{"formula": "HfO2", "case": "(100)-oriented film, ~7 Å thick, outermost O replaced by S", "xc": "PBEsol", "WF [eV]": 4.22}